compound & space group & functional & V/N [Å³ per atom] \\
\hline
NiMoO3 & P-1 & r2SCAN meta-GGA & 10 \\